First-principles data

Ni on the Si site at the (110) twin boundary in MnP-type NiSi, substituting on the most compressed Si site, one antisite atom per 0.68 nm² by r²SCAN (remark: not checked against measurements) => ΔE_seg from a substitutional site in bulk NiSi (negative = attractive) -1.03 eV